At the transition-state theory with Eckart tunneling on ωB97M-V//ωB97X-D3(BJ) level, the gas-phase ligand exchange HfCl4 + SiH(CH3)3 → HfHCl3 + SiCl(CH3)3 (remark: not checked against measurements) shows a log₁₀ of the rate coefficient in cm³ molecule⁻¹ s⁻¹ at 100 °C in the high-pressure limit of -27.8, a log₁₀ of the rate coefficient in cm³ molecule⁻¹ s⁻¹ at 200 °C in the high-pressure limit of -25.1, a log₁₀ of the rate coefficient in cm³ molecule⁻¹ s⁻¹ at 300 °C in the high-pressure limit of -23.2 and a log₁₀ of the rate coefficient in cm³ molecule⁻¹ s⁻¹ at 400 °C in the high-pressure limit of -21.9.
According to transition-state theory with Eckart tunneling on PW6B95-D3(BJ)//ωB97X-D3(BJ), the gas-phase formation of InHCl2 and SiHCl3 from InCl3 and SiH2Cl2 via ligand exchange (remark: not checked against measurements) has a log₁₀ of the rate coefficient in cm³ molecule⁻¹ s⁻¹ at 100 °C in the high-pressure limit of -24.0, a log₁₀ of the rate coefficient in cm³ molecule⁻¹ s⁻¹ at 200 °C in the high-pressure limit of -22.0, a log₁₀ of the rate coefficient in cm³ molecule⁻¹ s⁻¹ at 300 °C in the high-pressure limit of -20.8 and a log₁₀ of the rate coefficient in cm³ molecule⁻¹ s⁻¹ at 400 °C in the high-pressure limit of -19.9.
At the transition-state theory with Eckart tunneling on r2SCAN-D4//ωB97X-D3(BJ) level, the gas-phase abstraction pathway from Al(CH3)2Cl + OH to Al(CH2)(CH3)Cl + H2O (remark: in ωB97M-V at 300 °C it's limited by collisions, so only an upper bound; overstated, as the saddle lies below the reactants; the pair may be trapped as a complex) shows a log₁₀ of the rate coefficient in cm³ molecule⁻¹ s⁻¹ at 100 °C in the high-pressure limit of -9.2, a log₁₀ of the rate coefficient in cm³ molecule⁻¹ s⁻¹ at 200 °C in the high-pressure limit of -9.2, a log₁₀ of the rate coefficient in cm³ molecule⁻¹ s⁻¹ at 300 °C in the high-pressure limit of -9.1 and a log₁₀ of the rate coefficient in cm³ molecule⁻¹ s⁻¹ at 400 °C in the high-pressure limit of -9.1.
According to transition-state theory with Eckart tunneling on r2SCAN-D4//ωB97X-D3(BJ), IrH(CO)4 + SiH4 → Ir(SiH3)(CO)4 + H2 (silylation, gas phase) (remark: not checked against measurements) has a log₁₀ of the rate coefficient in cm³ molecule⁻¹ s⁻¹ at 100 °C in the high-pressure limit of -43.4, a log₁₀ of the rate coefficient in cm³ molecule⁻¹ s⁻¹ at 200 °C in the high-pressure limit of -37.1, a log₁₀ of the rate coefficient in cm³ molecule⁻¹ s⁻¹ at 300 °C in the high-pressure limit of -32.9 and a log₁₀ of the rate coefficient in cm³ molecule⁻¹ s⁻¹ at 400 °C in the high-pressure limit of -29.9.
According to transition-state theory with Eckart tunneling on ωB97M-V//ωB97X-D3(BJ), vapor-phase ligand exchange between MoO2Br2 and SiH3N(CH3)2 giving MoO2(N(CH3)2)Br and SiH3Br (remark: not checked against measurements) has a log₁₀ of the rate coefficient in cm³ molecule⁻¹ s⁻¹ at 100 °C in the high-pressure limit of -20.1, a log₁₀ of the rate coefficient in cm³ molecule⁻¹ s⁻¹ at 200 °C in the high-pressure limit of -19.3, a log₁₀ of the rate coefficient in cm³ molecule⁻¹ s⁻¹ at 300 °C in the high-pressure limit of -18.7 and a log₁₀ of the rate coefficient in cm³ molecule⁻¹ s⁻¹ at 400 °C in the high-pressure limit of -18.3.
At the transition-state theory with Eckart tunneling on CCSD(T)//ωB97X-D3(BJ) level, the gas-phase protolysis NbF5 + H2O2 → Nb(OOH)F4 + HF (remark: the same calculation in ωB97M-V missed its lab check on rates; its basis overbinds saddles with such heavy atoms, so the barrier is probably too low) shows a log₁₀ of the rate coefficient in cm³ molecule⁻¹ s⁻¹ at 100 °C in the high-pressure limit of -16.6, a log₁₀ of the rate coefficient in cm³ molecule⁻¹ s⁻¹ at 200 °C in the high-pressure limit of -16.0, a log₁₀ of the rate coefficient in cm³ molecule⁻¹ s⁻¹ at 300 °C in the high-pressure limit of -15.6 and a log₁₀ of the rate coefficient in cm³ molecule⁻¹ s⁻¹ at 400 °C in the high-pressure limit of -15.2.
At the transition-state theory with Eckart tunneling on ωB97M-V//ωB97X-D3(BJ) level, the gas-phase abstraction Ru(cymene)(chd) + H → Ru(cyclo[C(CH(CH2)(CH3))CHCHC(CH3)CHCH])(chd) + H2 (chd: 1,3-cyclohexadiene, cymene: p-cymene) (remark: not checked against measurements) shows a log₁₀ of the rate coefficient in cm³ molecule⁻¹ s⁻¹ at 100 °C in the high-pressure limit of -16.2, a log₁₀ of the rate coefficient in cm³ molecule⁻¹ s⁻¹ at 200 °C in the high-pressure limit of -15.1, a log₁₀ of the rate coefficient in cm³ molecule⁻¹ s⁻¹ at 300 °C in the high-pressure limit of -14.4 and a log₁₀ of the rate coefficient in cm³ molecule⁻¹ s⁻¹ at 400 °C in the high-pressure limit of -13.8.
At the transition-state theory with Eckart tunneling on PW6B95-D3(BJ)//ωB97X-D3(BJ) level, the MoI3 + HI abstraction channel of the gas-phase H + MoI4 reaction (remark: not checked against measurements; in ωB97M-V at 300 °C it's limited by collisions, so only an upper bound; a lower saddle may exist; overstated, as the saddle lies below the reactants) shows a log₁₀ of the rate coefficient in cm³ molecule⁻¹ s⁻¹ at 100 °C in the high-pressure limit of -8.7, a log₁₀ of the rate coefficient in cm³ molecule⁻¹ s⁻¹ at 200 °C in the high-pressure limit of -8.6, a log₁₀ of the rate coefficient in cm³ molecule⁻¹ s⁻¹ at 300 °C in the high-pressure limit of -8.6 and a log₁₀ of the rate coefficient in cm³ molecule⁻¹ s⁻¹ at 400 °C in the high-pressure limit of -8.5.
At the transition-state theory with Eckart tunneling on r2SCAN-D4//ωB97X-D3(BJ) level, the gas-phase silylation CoCp2 + SiH4 → Co(SiH3)Cp + CpH (remark: not checked against measurements; part of the path wasn't followed, so the barrier may be higher; needs a change of spin, so may be far slower) shows a log10 k (100 °C, doublet channel, high-pressure limit, k in cm³ molecule⁻¹ s⁻¹) of -31.3, a log10 k (200 °C, doublet channel, high-pressure limit, k in cm³ molecule⁻¹ s⁻¹) of -25.9, a log10 k (300 °C, doublet channel, high-pressure limit, k in cm³ molecule⁻¹ s⁻¹) of -22.5 and a log10 k (400 °C, doublet channel, high-pressure limit, k in cm³ molecule⁻¹ s⁻¹) of -20.5.
According to transition-state theory with Eckart tunneling on CCSD(T)//ωB97X-D3(BJ), the gas-phase reaction WF6 + SiH3NHSiH3 → W(N(SiH3)2)F5 + HF (second reactant: a molecular model of an imide bridge; surface modeled: silicon nitride) (remark: not checked against measurements; its basis overbinds saddles with such heavy atoms, so the barrier is probably too low) has a log₁₀ of the rate coefficient in cm³ molecule⁻¹ s⁻¹ at 100 °C in the high-pressure limit of -30.1, a log₁₀ of the rate coefficient in cm³ molecule⁻¹ s⁻¹ at 200 °C in the high-pressure limit of -27.0, a log₁₀ of the rate coefficient in cm³ molecule⁻¹ s⁻¹ at 300 °C in the high-pressure limit of -24.9 and a log₁₀ of the rate coefficient in cm³ molecule⁻¹ s⁻¹ at 400 °C in the high-pressure limit of -23.4.
At the transition-state theory with Eckart tunneling on CCSD(T)//ωB97X-D3(BJ) level, the oxidative addition reaction IrH(CO)3 + H2O → IrH2(OH)(CO)3 in the gas phase (remark: the same calculation in ωB97M-V missed its lab check on rates; may be far slower at low pressure; its basis overbinds saddles with such heavy atoms, so the barrier is probably too low) shows a log₁₀ of the rate coefficient in cm³ molecule⁻¹ s⁻¹ at 100 °C in the high-pressure limit of -32.2, a log₁₀ of the rate coefficient in cm³ molecule⁻¹ s⁻¹ at 200 °C in the high-pressure limit of -28.3, a log₁₀ of the rate coefficient in cm³ molecule⁻¹ s⁻¹ at 300 °C in the high-pressure limit of -25.7 and a log₁₀ of the rate coefficient in cm³ molecule⁻¹ s⁻¹ at 400 °C in the high-pressure limit of -23.8.
According to transition-state theory with Eckart tunneling on ωB97M-V//ωB97X-D3(BJ), the insertion reaction MoOCl3 + SiCl2 → MoO(SiCl3)Cl2 in the gas phase (remark: this method missed its lab check on rates; in ωB97M-V at 300 °C it's limited by collisions, so only an upper bound; overstated, as the saddle lies below the reactants; may be far slower at low pressure) has a log₁₀ of the rate coefficient in cm³ molecule⁻¹ s⁻¹ at 100 °C in the high-pressure limit of -9.6, a log₁₀ of the rate coefficient in cm³ molecule⁻¹ s⁻¹ at 200 °C in the high-pressure limit of -9.5, a log₁₀ of the rate coefficient in cm³ molecule⁻¹ s⁻¹ at 300 °C in the high-pressure limit of -9.5 and a log₁₀ of the rate coefficient in cm³ molecule⁻¹ s⁻¹ at 400 °C in the high-pressure limit of -9.4.
At the transition-state theory with Eckart tunneling on ωB97M-V//ωB97X-D3(BJ) level, the gas-phase reaction CH3C(O)OH + cyclo[OSiH2OSiH2OSiH2OSiH2] → CH3C(O)OSiH2OSiH2OSiH2OSiH2OH (second reactant: a molecular model of a siloxane ring of four Si; surface modeled: silica) (remark: not checked against measurements) shows a log₁₀ of the rate coefficient in cm³ molecule⁻¹ s⁻¹ at 100 °C in the high-pressure limit of -22.5, a log₁₀ of the rate coefficient in cm³ molecule⁻¹ s⁻¹ at 200 °C in the high-pressure limit of -21.1, a log₁₀ of the rate coefficient in cm³ molecule⁻¹ s⁻¹ at 300 °C in the high-pressure limit of -20.1 and a log₁₀ of the rate coefficient in cm³ molecule⁻¹ s⁻¹ at 400 °C in the high-pressure limit of -19.3.
According to transition-state theory with Eckart tunneling on PW6B95-D3(BJ)//ωB97X-D3(BJ), the gas-phase reaction MoCp2 + SiH3OH → MoH(OSiH3)Cp2 (second reactant: a molecular model of a lone silanol, in its smallest model; surface modeled: silica) (remark: not checked against measurements; needs a change of spin, so may be far slower) has a log10 of the high-pressure-limit rate constant (cm³ molecule⁻¹ s⁻¹) for the singlet pathway at 100 °C of -19.1, a log10 of the high-pressure-limit rate constant (cm³ molecule⁻¹ s⁻¹) for the singlet pathway at 200 °C of -18.4, a log10 of the high-pressure-limit rate constant (cm³ molecule⁻¹ s⁻¹) for the singlet pathway at 300 °C of -17.9 and a log10 of the high-pressure-limit rate constant (cm³ molecule⁻¹ s⁻¹) for the singlet pathway at 400 °C of -17.5.
At the transition-state theory with Eckart tunneling on PBE0-D3(BJ)//ωB97X-D3(BJ) level, the gas-phase silylation Ru(C2H5)Cp(CO)2 + SiHCl3 → Ru(SiCl3)Cp(CO)2 + C2H6 (remark: not checked against measurements; part of the path wasn't followed, so the barrier may be higher) shows a log₁₀ of the rate coefficient in cm³ molecule⁻¹ s⁻¹ at 100 °C in the high-pressure limit of -35.3, a log₁₀ of the rate coefficient in cm³ molecule⁻¹ s⁻¹ at 200 °C in the high-pressure limit of -31.1, a log₁₀ of the rate coefficient in cm³ molecule⁻¹ s⁻¹ at 300 °C in the high-pressure limit of -28.3 and a log₁₀ of the rate coefficient in cm³ molecule⁻¹ s⁻¹ at 400 °C in the high-pressure limit of -26.3.
At the transition-state theory with Eckart tunneling on r2SCAN-D4//ωB97X-D3(BJ) level, the oxidative addition reaction CuCl + SiH2Cl2 → Cu(SiH2Cl)Cl2 in the gas phase (remark: the same calculation in ωB97M-V missed its lab check on rates; needs a change of spin, so may be far slower; may be far slower at low pressure; a path in another spin may be far faster) shows a log₁₀ k∞ at 100 °C (triplet PES, k∞ in cm³ molec⁻¹ s⁻¹) of -38.0, a log₁₀ k∞ at 200 °C (triplet PES, k∞ in cm³ molec⁻¹ s⁻¹) of -32.7, a log₁₀ k∞ at 300 °C (triplet PES, k∞ in cm³ molec⁻¹ s⁻¹) of -29.2 and a log₁₀ k∞ at 400 °C (triplet PES, k∞ in cm³ molec⁻¹ s⁻¹) of -26.7.
At the transition-state theory with Eckart tunneling on r2SCAN-D4//ωB97X-D3(BJ) level, the gas-phase abstraction Rh(Me-amd)(CO)2 + OH → Rh(CH3NC(CH2)NCH3)(CO)2 + H2O (Me-amd: N,N'-dimethylacetamidinate) (remark: not checked against measurements; overstated, as the saddle lies below the reactants) shows a log₁₀ of the rate coefficient in cm³ molecule⁻¹ s⁻¹ at 100 °C in the high-pressure limit of -9.3, a log₁₀ of the rate coefficient in cm³ molecule⁻¹ s⁻¹ at 200 °C in the high-pressure limit of -9.8, a log₁₀ of the rate coefficient in cm³ molecule⁻¹ s⁻¹ at 300 °C in the high-pressure limit of -10.5 and a log₁₀ of the rate coefficient in cm³ molecule⁻¹ s⁻¹ at 400 °C in the high-pressure limit of -11.0.
At the transition-state theory with Eckart tunneling on r2SCAN-D4//ωB97X-D3(BJ) level, the gas-phase ligand exchange Ni(CH2CHCH2)Cp + Al(CH3)3 → Ni(CH2CHCH2)(CH3) + Al(CH3)2Cp (remark: not checked against measurements; in ωB97M-V at 300 °C it's limited by the products' separation, so only an upper bound) shows a log₁₀ of the rate coefficient in cm³ molecule⁻¹ s⁻¹ at 100 °C in the high-pressure limit of -28.8, a log₁₀ of the rate coefficient in cm³ molecule⁻¹ s⁻¹ at 200 °C in the high-pressure limit of -24.4, a log₁₀ of the rate coefficient in cm³ molecule⁻¹ s⁻¹ at 300 °C in the high-pressure limit of -21.5 and a log₁₀ of the rate coefficient in cm³ molecule⁻¹ s⁻¹ at 400 °C in the high-pressure limit of -19.5.
At the transition-state theory with Eckart tunneling on PBE0-D3(BJ)//ωB97X-D3(BJ) level, the gas-phase abstraction SiHCl3 + SiH3 → SiHCl2 + SiH3Cl shows a log₁₀ of the rate coefficient in cm³ molecule⁻¹ s⁻¹ at 100 °C in the high-pressure limit of -22.1, a log₁₀ of the rate coefficient in cm³ molecule⁻¹ s⁻¹ at 200 °C in the high-pressure limit of -20.3, a log₁₀ of the rate coefficient in cm³ molecule⁻¹ s⁻¹ at 300 °C in the high-pressure limit of -19.0 and a log₁₀ of the rate coefficient in cm³ molecule⁻¹ s⁻¹ at 400 °C in the high-pressure limit of -18.1.
At the transition-state theory with Eckart tunneling on CCSD(T)//ωB97X-D3(BJ) level, the gas-phase reaction MoOCl4 + HI → MoOCl3I + HCl (remark: the same calculation in ωB97M-V missed its lab check on rates; its basis overbinds saddles with such heavy atoms, so the barrier is probably too low) shows a log₁₀ of the rate coefficient in cm³ molecule⁻¹ s⁻¹ at 100 °C in the high-pressure limit of -19.8, a log₁₀ of the rate coefficient in cm³ molecule⁻¹ s⁻¹ at 200 °C in the high-pressure limit of -18.4, a log₁₀ of the rate coefficient in cm³ molecule⁻¹ s⁻¹ at 300 °C in the high-pressure limit of -17.4 and a log₁₀ of the rate coefficient in cm³ molecule⁻¹ s⁻¹ at 400 °C in the high-pressure limit of -16.7.
According to transition-state theory with Eckart tunneling on PW6B95-D3(BJ)//ωB97X-D3(BJ), the gas-phase silylation Zn(C2H5)2 + SiHCl3 → Zn(SiCl3)(C2H5) + C2H6 (remark: not checked against measurements) has a log₁₀ of the rate coefficient in cm³ molecule⁻¹ s⁻¹ at 100 °C in the high-pressure limit of -32.6, a log₁₀ of the rate coefficient in cm³ molecule⁻¹ s⁻¹ at 200 °C in the high-pressure limit of -29.0, a log₁₀ of the rate coefficient in cm³ molecule⁻¹ s⁻¹ at 300 °C in the high-pressure limit of -26.6 and a log₁₀ of the rate coefficient in cm³ molecule⁻¹ s⁻¹ at 400 °C in the high-pressure limit of -24.8.
According to transition-state theory with Eckart tunneling on PW6B95-D3(BJ)//ωB97X-D3(BJ), the gas-phase reaction B(CH3)3 + HCOOH → B(CH3)2(OCHO) + CH4 (remark: the same calculation in ωB97M-V missed its lab check on rates) has a log₁₀ of the rate coefficient in cm³ molecule⁻¹ s⁻¹ at 100 °C in the high-pressure limit of -20.9, a log₁₀ of the rate coefficient in cm³ molecule⁻¹ s⁻¹ at 200 °C in the high-pressure limit of -19.7, a log₁₀ of the rate coefficient in cm³ molecule⁻¹ s⁻¹ at 300 °C in the high-pressure limit of -18.9 and a log₁₀ of the rate coefficient in cm³ molecule⁻¹ s⁻¹ at 400 °C in the high-pressure limit of -18.3.
At the transition-state theory with Eckart tunneling on PBE0-D3(BJ)//ωB97X-D3(BJ) level, the gas-phase reaction Al(CH3CH(CH3)O)(CH3)2 + Si(OH)(OSiH3)3 → Al(OSi(OSiH3)3)(CH3CH(CH3)O)(CH3) + CH4 (second reactant: a molecular model of a lone silanol; surface modeled: silica) (remark: not checked against measurements; overstated, as the saddle lies below the reactants) shows a log₁₀ of the rate coefficient in cm³ molecule⁻¹ s⁻¹ at 100 °C in the high-pressure limit of -13.2, a log₁₀ of the rate coefficient in cm³ molecule⁻¹ s⁻¹ at 200 °C in the high-pressure limit of -14.4, a log₁₀ of the rate coefficient in cm³ molecule⁻¹ s⁻¹ at 300 °C in the high-pressure limit of -15.1 and a log₁₀ of the rate coefficient in cm³ molecule⁻¹ s⁻¹ at 400 °C in the high-pressure limit of -15.5.
According to transition-state theory with Eckart tunneling on PBE0-D3(BJ)//ωB97X-D3(BJ), the gas-phase reaction Hf(N(CH3)2)3Cp + SiH3OH → Hf(N(CH3)2)2(OSiH3)Cp + HN(CH3)2 (second reactant: a molecular model of a lone silanol, in its smallest model; surface modeled: silica) (remark: not checked against measurements; overstated, as the saddle lies below the reactants) has a log₁₀ of the rate coefficient in cm³ molecule⁻¹ s⁻¹ at 100 °C in the high-pressure limit of -13.0, a log₁₀ of the rate coefficient in cm³ molecule⁻¹ s⁻¹ at 200 °C in the high-pressure limit of -13.7, a log₁₀ of the rate coefficient in cm³ molecule⁻¹ s⁻¹ at 300 °C in the high-pressure limit of -14.1 and a log₁₀ of the rate coefficient in cm³ molecule⁻¹ s⁻¹ at 400 °C in the high-pressure limit of -14.3.